1. Ni at the (530)[001] Σ17 symmetric tilt GB in bcc Mo, substituting on the most compressed Mo site, one solute atom per 0.87 nm²: DFT (r2SCAN) (remark: this method missed its lab check) solute segregation energy, referenced to a substitutional site in bulk Mo (negative values favour segregation) -0.92 eV